When stishovite (SiO2) is calculated with DFT-PBE, the ρ is 4.133 g/cm³, the average nearest-neighbor distance is 1.775 Å, the lattice parameter a is 4.234 Å, the unit cell dimension c is 2.693 Å and the smallest separation between any silicon atom and another atom is 1.775 Å. Experimentally, it has a density of 4.28 g/cm³ (stishovite, calculated from X-ray cell) and a = 4.204, c = 2.678 Å (stishovite).
We ran DFT-PBEsol on Zr3Nb2O10 [C2/m] and found that its ρ is 6.506 g/cm³, its average nearest-neighbor distance is 2.152 Å, its lattice parameter a is 11.78 Å, its unit cell dimension b is 3.558 Å, its unit cell dimension c is 8.687 Å and its angle between the a and c axes of the conventional cell is 119.7 °.
When SnSi2O6 [C2] is calculated with DFT-r2SCAN, the ρ is 3.558 g/cm³, the average nearest-neighbor distance is 1.653 Å, the lattice parameter a is 9.219 Å, the unit cell dimension b is 4.839 Å, the unit cell dimension c is 5.668 Å and the angle between the a and c axes of the conventional cell is 90.58 °.
When VPtSe4 [P-3m1] is calculated with rev-vdW-DF2, the ρ is 7.487 g/cm³, the average nearest-neighbor distance is 2.525 Å, the lattice parameter a is 3.635 Å, the unit cell dimension c is 10.89 Å and the mean distance between the vanadium site and the 6 closest atoms is 2.541 Å.
We ran DFT (LDA) on ordered Sc0.5Al0.5N [Cm] and found that its ρ is 3.712 g/cm³, its average nearest-neighbor distance is 1.978 Å, its lattice parameter a is 10.49 Å, its unit cell dimension b is 3.440 Å, its unit cell dimension c is 7.432 Å and its angle between the a and c axes of the conventional cell is 90.76 °.
We ran DFT-PBEsol on WS3 [P4/mbm] and found that its ρ is 3.688 g/cm³, its average nearest-neighbor distance is 2.166 Å, its lattice parameter a is 11.55 Å, its unit cell dimension c is 3.778 Å and its smallest separation between any tungsten atom and another atom is 2.122 Å.
When KSbCuO3 [Imm2] is calculated with DFT-PBEsol, the ρ is 5.509 g/cm³, the average nearest-neighbor distance is 2.042 Å, the lattice parameter a is 3.506 Å, the unit cell dimension b is 3.883 Å, the unit cell dimension c is 12.06 Å and the mean distance between the Sb site and its first-shell neighbors is 2.030 Å.
We ran DFT-r2SCAN on Mo3ZrNb2N6 [P3m1] and found that its ρ is 8.439 g/cm³, its average nearest-neighbor distance is 2.178 Å, its lattice parameter a is 3.122 Å, its unit cell dimension c is 15.13 Å and its mean distance between the molybdenum site and the 6 closest atoms is 2.197 Å.
We ran DFT-PBE on ordered Hg0.5Zn0.5S0.75Se0.25 [Pm] and found that its ρ is 6.050 g/cm³, its average nearest-neighbor distance is 2.451 Å, its lattice parameter a is 6.791 Å, its unit cell dimension b is 4.063 Å, its unit cell dimension c is 7.034 Å and its angle between the a and c axes of the conventional cell is 90.03 °.
When LaPt2Si2 [I4/mmm] is calculated with DFT-PBE, the ρ is 10.49 g/cm³, the average nearest-neighbor distance is 2.640 Å, the lattice parameter a is 4.309 Å, the unit cell dimension c is 9.979 Å and the mean distance between the platinum site and the 4 closest atoms is 2.498 Å.
We ran DFT-PBEsol on KAgB2H8 [P3m1] and found that its ρ is 1.908 g/cm³, its average nearest-neighbor distance is 1.393 Å, its lattice parameter a is 4.430 Å, its unit cell dimension c is 9.046 Å and its mean distance between the potassium site and the 7 closest atoms is 2.494 Å.
When NiCo2Si6 [P-3m1] is calculated with DFT-PBE, the ρ is 4.924 g/cm³, the average nearest-neighbor distance is 2.303 Å, the lattice parameter a is 3.805 Å, the unit cell dimension c is 9.280 Å and the mean distance between the nickel site and the 8 closest atoms is 2.349 Å.
When Cd3SSe2 [P-3m1] is calculated with DFT-PBEsol, the ρ is 6.780 g/cm³, the average nearest-neighbor distance is 2.770 Å, the lattice parameter a is 3.931 Å, the unit cell dimension c is 9.649 Å and the mean distance between the cadmium site and the 6 closest atoms is 2.782 Å.
When SrTl [Pm-3m] is calculated with DFT-PBEsol, the ρ is 7.466 g/cm³, the average nearest-neighbor distance is 3.481 Å, the lattice parameter a is 4.020 Å and the mean distance between the strontium site and the 8 closest atoms is 3.481 Å. When it is measured, a = 4.032 Å (CsCl type (B2), X-ray diffraction).
When CuBiO2 [Pnma] is calculated with DFT-PBEsol, the ρ is 8.835 g/cm³, the average nearest-neighbor distance is 2.070 Å, the lattice parameter a is 5.300 Å, the unit cell dimension b is 3.556 Å, the unit cell dimension c is 12.14 Å and the mean distance between the O site and its first-shell neighbors is 2.084 Å.
When Cd2SnSe2Te [Imm2] is calculated with DFT-PBEsol, the ρ is 6.931 g/cm³, the average nearest-neighbor distance is 2.872 Å, the lattice parameter a is 4.155 Å, the unit cell dimension b is 5.855 Å, the unit cell dimension c is 12.39 Å and the mean distance between the cadmium site and the 6 closest atoms is 2.911 Å.
We ran DFT-PBE on Y2HfZrO7 [Cm] and found that its ρ is 6.128 g/cm³, its average nearest-neighbor distance is 2.068 Å, its lattice parameter a is 26.80 Å, its unit cell dimension b is 3.837 Å, its unit cell dimension c is 5.916 Å and its angle between the a and c axes of the conventional cell is 94.25 °.
When beta-Li3Sb is calculated with DFT-PBEsol, the ρ is 3.461 g/cm³, the average nearest-neighbor distance is 2.811 Å, the lattice parameter a is 6.492 Å and the mean distance between the antimony site and the 8 closest atoms is 2.811 Å. Experiment gives it a density of 3.29 g/cm³ (β) and a = 6.572 Å (β, BiF3 type, low-temperature phase, below 923 K).
When ilmenite CdTiO3 is calculated with DFT-PBEsol, the ρ is 5.908 g/cm³, the average nearest-neighbor distance is 1.950 Å, the lattice parameter a is 5.237 Å, the unit cell dimension c is 14.79 Å and the smallest separation between any cadmium atom and another atom is 2.207 Å. Experiment gives it a density of 5.8 g/cm³ (ilmenite) and a = 5.26, c = 14.94 Å (E2_2 (ilmenite type)).
We ran DFT-PBE on Ba2TiNbO6 [P4/mmm] and found that its ρ is 6.250 g/cm³, its average nearest-neighbor distance is 2.196 Å, its lattice parameter a is 4.082 Å, its unit cell dimension c is 8.156 Å and its mean distance between the barium site and the 12 closest atoms is 2.886 Å.
We ran DFT-PBE on HfVO4 [P21] (spins alternating (010) planes) and found that its ρ is 7.719 g/cm³ and its average nearest-neighbor distance is 1.976 Å.
When Ba2CaPb3O9 [P-3m1] is calculated with DFT-r2SCAN, the ρ is 7.740 g/cm³, the average nearest-neighbor distance is 2.290 Å, the lattice parameter a is 6.030 Å, the unit cell dimension c is 7.360 Å and the mean distance between the lead site and the 6 closest atoms is 2.131 Å.
When NbMoCSi [Pmm2] is calculated with DFT-r2SCAN, the ρ is 7.205 g/cm³ and the average nearest-neighbor distance is 2.317 Å.
We ran DFT-PBEsol on ScB3N4 [P3m1] and found that its ρ is 3.660 g/cm³, its average nearest-neighbor distance is 1.619 Å, its lattice parameter a is 2.717 Å, its unit cell dimension c is 9.469 Å and its mean distance between the boron site and the 4 closest atoms is 1.627 Å.